Calculated properties

- Ru(dmpd)2 adsorbed on Ru(0001) precovered with 7.5 O per nm², 1.59 nm² cell, dmpd: 2,4-dimethylpentadienyl: rev-vdW-DF2 (remark: this method missed its lab check on clean surfaces) ΔE_ads relative to the clean surface (positive = weaker adsorption) 0.34 eV
- SiO2/Si0.75Ge0.25(001) stack with the Si0.75Ge0.25 coherently strained to silicon, Si atom (bonded to 3 O at 1.63 to 1.66 Å and 1 Si at 2.56 Å; 1.4 Å from the defect's centre; 3.2 Å into the amorphous SiO2 from the interface) at an O vacancy (charge 0; 2.2 Å into the amorphous SiO2 from the interface) in a stack: PBEsol ΔSCF on HSE06 geometries (remark: atoms' shifts narrowly missed their lab check; one small model of the interface; the alloy is an ordered stand-in; the frozen core made Si's shifts 12% too large in test molecules; includes this model's interface dipole) Si 2p core-level shift relative to the mean binding energy inside defect-free Si0.75Ge0.25 3.40 eV, initial-state contribution to the Si 2p core-level shift relative to the mean line position inside defect-free Si0.75Ge0.25 1.82 eV, Si 2p core-level shift due to final-state screening, measured from the interior average of the Si0.75Ge0.25 with the defect absent 1.58 eV
- the reaction SiH2I2* → SiH2I* + I* on Si-terminated NiSi2(111) precovered with 6.1 I per nm², 1.15 nm² cell: harmonic transition-state theory on RPBE//rev-vdW-DF2 log10(k_rev/s⁻¹) at 300 °C, per site at unit coverages 9.4, base-10 logarithm of the reaction probability per incident gas molecule at 300 °C, if not blocked by the layer -21.3
- amorphous In-Ga oxide (In:Ga = 2:1), O atom (bonded to 4 In; 3.43 Å from the defect) at an O vacancy (charge 0; the missing O was bonded to 4 In; nearest metals In at 1.8 Å, In at 1.9 Å, In at 2.4 Å, In at 2.5 Å and Ga at 3.5 Å): r2SCAN (remark: not checked against measurements; a learned potential made the glass; with the core hole its sign may differ) O 1s binding energy shift in the initial-state approximation, relative to the O mean in the pristine film -0.18 eV, O 1s BE shift (initial state only, same atom, defective minus pristine) -0.16 eV
- a C vacancy near the interface of Al2O3 on 4H-SiC(0001), 1.4 Å into the 4H-SiC from interface 1, the Si face, (0001), of 4H-SiC against Al2O3, at a site bonded to 4 Si: r2SCAN (remark: one site in one model; one charge is only metastable; the same calculation in HSE06 missed its lab check) thermodynamic transition level ε(0/-1) relative to the 4H-SiC valence band maximum 2.61 eV
- loss of one H atom from adsorbed Hf(NH3)Br4 to the Hf/N-terminated HfN(100) surface, leaving Hf(NH2)Br4* and H*: rev-vdW-DF2 (remark: a much lower path may exist) dTS(N-H), breaking bond 1.38 Å, imaginary frequency of the transition state (magnitude, rigid slab) 1464 cm-1, q_Bader(ads) at the TS -0.77 e, zero-point energy correction to the forward activation energy -0.16 eV
- amorphous In-Ga oxide (In:Ga = 1:2), Ga atom (bonded to 4 O; 3.87 Å from the defect) at an O vacancy holding one H (charge +1; as H on metal; the missing O was bonded to 3 Ga; nearest metals Ga at 1.7 Å, Ga at 1.9 Å, Ga at 2.2 Å, In at 3.2 Å and Ga at 3.7 Å): HSE06 on r2SCAN geometries (remark: such values missed their lab check; a learned potential made the glass; includes a lasting rearrangement of the glass) C_Q (e²qQ/h) of ⁷¹Ga -17.6 MHz
- amorphous In-Ga-Zn-O (In:Ga:Zn = 1:4:1), O atom (bonded to 2 In and 1 Ga at 1.89 to 2.12 Å), quenched sample no. 3, free of defects: r2SCAN with semicore states (remark: such values missed their lab check; a learned potential made the glass) ¹⁷O NMR quadrupolar coupling parameter C_Q 4.59 MHz
- TaN (P-62m), interstitial C atom, another low site, C takes a site of N and pushes that atom out, C next to 5 Ta, host N displaced off the lattice sites, 0.02 Å from the nearest ideal N site, displaced host atom 3.9 Å away: r2SCAN net Bader charge of carbon -1.76 e, C Bader volume 10.8 Å^3
- WC (P-6m2), Sb migration by the vacancy mechanism, on C's site, paired with a vacancy of C: r2SCAN net Bader charge of the Sb atom in the transition state -0.29 e, transition-state antimony magnetic moment 0 μ_B, saddle-point relaxation volume 20.5 Å^3, minimum Sb-C distance at the transition state 2.23 Å, minimum Sb-W distance at the transition state 2.34 Å
- gaseous GaH3(PMe3), name: trihydrido(trimethylphosphine)gallium: binary-encounter-Bethe (BEB) theory on Hartree-Fock orbitals with an ωB97M-V threshold (remark: not checked against measurements) electron-impact ionization rate constant (Maxwellian EEDF, Te = 2 eV) 4.6e-16 m³/s, electron-impact ionization rate constant (Maxwellian EEDF, Te = 3 eV) 3.6e-15 m³/s, electron-impact ionization rate constant (Maxwellian EEDF, Te = 5 eV) 2.2e-14 m³/s
- gas-phase reaction cyclo[CH2CH2CHCHCHCHCHCH] → cyclo[CCHCH2CHCHCHCHCH] + H2: r2SCAN+rVV10//PBE0-D3(BJ) (remark: not checked against measurements; a species has a lower, rearranged form) reaction enthalpy ΔrH at T = 298 K 109.2 kJ/mol
- β-Si3N4(0001) with 6.0 NH2 and 6.0 NH per nm², band of the Hf-N stretch of NH2 bonded to Hf (one mode per cell) at the reacting site before the step N-Hf(NH2)(NEtMe)2* + NH3 → N-Hf(NH2)2(NEtMe)* + HNEtMe (earlier: Hf(NEtMe)4 binds at N-H and loses NEtMe as HNEtMe, then NH3 replaces the grafted group's NEtMe with NH2, releasing HNEtMe), 1.5 nm² cell: PBEsol (remark: not checked against measurements; less sure, as it couples to atoms that were held; rough, from few k-points) per-cell infrared absorption intensity summed over x and y in the surface plane 30 km/mol
- splitting of chemisorbed AlH3Cl into adsorbed AlH3 and a chlorine adatom on Al-terminated NiAl(100): harmonic transition-state theory on r2SCAN+rVV10//rev-vdW-DF2 (remark: the same calculation in rev-vdW-DF2 missed its lab check on barriers) log10 of the forward rate constant in s⁻¹ at 200 °C 8.6, log10 of the forward rate constant in s⁻¹ at 300 °C 9.3, log10 of the forward rate constant in s⁻¹ at 400 °C 9.8, log10(k_rev/s⁻¹) at 300 °C, per site at unit coverages 8.1
- baddeleyite-type HfO2, Si substituting for Hf paired with an O vacancy defect, 3-fold Hf-coordinated O site, mean distance 2.08 Å, total magnetic moment 0 μB for q = 0 and 1 μB for q = -1: DD-r2SCAN (remark: such values missed their lab check) Franck–Condon shift dFC in charge state 0, from the geometry of charge state -1 1.23 eV, Franck–Condon shift dFC in charge state -1, from the geometry of charge state 0 1.61 eV
- C-type Y2O3, interstitial W diffusion, path: the lowest for long-range travel, charge +2: r2SCAN (remark: not checked against measurements) migration energy ΔEm 2.42 eV, migration volume ΔVm = ∂Em/∂P 5.3 Å^3
- monolayer MoS2 capped with amorphous HfO2, Hf atom (bonded to 6 O at 1.96 to 2.30 Å; 1.9 Å from the defect's centre; 2.2 Å into the amorphous HfO2 from the interface) at an O vacancy (charge +2; 1.1 Å into the amorphous HfO2 from the interface) in a stack: r2SCAN ΔSCF on HSE06+D3(BJ) geometries (remark: atoms' shifts narrowly missed their lab check; one small model of the interface; the defect has rebonded away from its first site; the frozen core made Hf's shifts 21% too large in test molecules) Hf 4f chemical shift relative to the same atom in the absence of the defect 0.92 eV
- adsorbate-free rutile-type TiO2(110), ordered monolayer of the carboxylic acid C19H38O2 (R-COOH → RCOO* + H*, R = octadecyl, H* on a surface anion): optB88-vdW on rev-vdW-DF2 geometries (remark: not checked against measurements; sensitive to the slab's thickness; a small difference, which magnifies errors) ΔE_rxn per additional molecule for a coverage change from 2.61 to 3.49 nm⁻² (exothermic if negative) -3.6 eV
- HfB2 (P6/mmm), Mg diffusing by the vacancy mechanism, Hf-site species + V_Hf pair, chemical-potential range cut off by elemental precipitation or spontaneous vacancies, stability against other compounds not imposed: r2SCAN (remark: this method missed its lab check; may not be converged with the cell's size; diffusion in real samples may be far faster) activation energy of diffusion with equilibrium vacancies, Hf-rich 10.79 eV, activation energy of diffusion with equilibrium vacancies, B-rich 7.58 eV
- FE-phase HfO2 (Pca21) with [La] = 6.25% of cation sites, compensating [V_O] = 1.56% of O sites and the dopants filling consecutive cation c-planes one by one, Hf30La2O63 supercell, cell shape and volume relaxed to zero stress: r2SCAN (remark: not checked against measurements) isotropic aggregate bulk modulus, (KV + KR)/2 202 GPa, shear modulus (Voigt–Reuss–Hill average) 106 GPa
- reaction WOCl4(g) + 3 HCOOH(g) → W(s) + 3 CO2(g) + 4 HCl(g) + H2O(g): optB88-vdW//rev-vdW-DF2 (remark: this method missed its lab check, putting depositions too far uphill) ΔE_rxn (electronic) 1.61 eV, ΔG_rxn (200 °C, each gas at 1 bar) -1.17 eV, ΔG_rxn (300 °C, each gas at 1 bar) -1.67 eV, ΔG_rxn (400 °C, each gas at 1 bar) -2.18 eV
- SiFI* → SiI* + F* on Si-terminated HfSi(210) (b < c < a): optB88-vdW//rev-vdW-DF2 (remark: the same calculation in rev-vdW-DF2 missed its lab check) intrinsic activation energy of the surface step, from the adsorbed reactant 0.25 eV
- Pd monomer on Ti(0001): transition-state theory on r2SCAN+rVV10 with PBEsol's prefactor (remark: this method missed its lab check on barriers) adatom hop rate per path along the easy diffusion direction at 25 °C 7.3e+09 s⁻¹, adatom hop rate per path along the easy diffusion direction at 100 °C 2.4e+10 s⁻¹, adatom hop rate per path along the easy diffusion direction at 250 °C 9e+10 s⁻¹
- Mg/W co-substituted Pca2₁ ZrO2 (Mg on 6.25% of cation sites, W on 6.25% of cation sites), cell relaxed to zero stress, single Zr28Mg2W2O64 SQS, lowest-energy polarization inversion path found with no imposed uniformity, 32 f.u.: PBEsol (remark: not checked against measurements) activation barrier for ferroelectric switching 21.9 meV per formula unit
- wurtzite GaN (P63mc), Si on N's site: r2SCAN (remark: may be far off, from a poor partition) Bader charge of the Si atom in charge state +3 1.35 e
- bare alpha-Al2O3 (1-102), surface O atom (bonded to H and 3 Al; donating an H bond to S; 0.1 Å above the adsorbate-free surface's top heavy atom) beside reacted EtSH (split into C2H5S (on Al) and H (on O)), 0.82 nm⁻² coverage: PBEsol ΔSCF on r2SCAN+rVV10 geometries (remark: its lab check passed, but had no case like this; other products may be lower) binding energy Eb of the oxygen 1s level with respect to the vacuum level of the surface without adsorbates (calibrated to one measured line) 537.40 eV, EB(O 1s) − EB(substrate O 1s) 1.28 eV
- Al3Ru2 (I4/mmm), Mg diffusing by the vacancy mechanism, replacing ruthenium, with a ruthenium-site vacancy as its partner: r2SCAN magnetic moment of Mg in the lowest-energy state 0 μ_B, defect relaxation volume in the ground state 6.3 Å^3, d_min(Mg-Al) in the lowest-energy configuration 2.72 Å, d_min(Mg-Ru) in the lowest-energy configuration 3.03 Å
- a-In-Ga-O (cation ratio In:Ga = 1:5), O atom (neighbours Ga at 1.77 Å (which has 4 O), Ga at 1.78 Å (4 O); 2.34 Å from the defect) at interstitial H (charge -1; as H on metal; nearest metals In at 1.7 Å, Ga at 2.3 Å, Ga at 2.7 Å, Ga at 2.9 Å and Ga at 3.0 Å): LAK on r2SCAN geometries (remark: such values missed their lab check; a learned potential made the glass; usually not the lowest form at this charge; includes a lasting rearrangement of the glass; the sign means little, as η is near 1) ¹⁷O NMR quadrupolar coupling parameter C_Q 4.40 MHz, EFG tensor asymmetry 0.99
- first-order saddle point on the gas-phase protolysis pathway from GeH(NH2)3 + NH3 to Ge(NH2)4 + H2, singlet-state reaction: ωB97X-D3(BJ) length of the breaking Ge–H bond 2.09 Å, Mayer bond index of the breaking Ge···H bond 0.41, length of the breaking H–N bond 1.19 Å, Mayer bond index of the breaking H···N bond 0.52, incipient Ge–N bond distance 1.98 Å, forming-bond Ge-N Mayer BO 0.67
- clean NiSi(010) (Pnma setting, b the shortest axis), N atom (in C2H6N; bonded to 2 C, and to Si and Ni of the surface) of reacted Ta(NMe2)5 (split into C8H24N4Ta (on Ni and Si) and C2H6N (on Ni and Si)), 0.44 nm⁻² coverage: r2SCAN+rVV10 (remark: the thin slab distorts; the surface is metastable, as it has a lower form; other products may be lower) distance from N to its nearest bonded C neighbour 1.46 Å, largest bonded N–C distance 1.47 Å, N–Si(surf) bond length 1.83 Å, N–Ni(surf) bond length 2.15 Å, vertical position with respect to the top non-H surface atom prior to adsorption 1.7 Å
- α-cristobalite SiO2(101) with a single-silanol density of 4.9 nm⁻², reaction O-W(NtBu)2(NMe2)* + NH2 → O-W(NtBu)2(NMeCH2)* + NH3 (hydrogen abstraction by a radical; following O-H* + W(NtBu)2(NMe2)2 → O-W(NtBu)2(NMe2)* + HNMe2; the grafted W is bonded to one O of the surface), computational cell spanning 1.63 nm^2: rev-vdW-DF2//r2SCAN+rVV10 (remark: not checked against measurements; depends by tenths of an eV on whether the radical is hydrogen-bonded; depends on whether the radical takes a hydrogen bond) energy barrier relative to the adsorbed reactants -0.03 eV, transition state energy ETS referenced to the non-interacting reactants -0.20 eV, Ea,rev (from adsorbed products) 0.90 eV, overall barrier Eb (biggest climb from any state to a downstream state, up to and including desorption) 0.15 eV
- AlN, Ge substituting for Al paired with S substituting for N, charge +1, spin 1/2, about Cs symmetry, nucleus: Al with 4 N at 1.87 to 1.90 Å, 3.21 Å from the atom with the most spin, mean of 2 alike: DD-PBE0 on HSE06 geometries (remark: this charge is never the stable one; the isotropic part lacks core polarization) isotropic component of the aluminum-27 hyperfine interaction 13.1 MHz, axial part b of the aluminum-27 hyperfine interaction (A∥ = A_iso + 2b) 1.38 MHz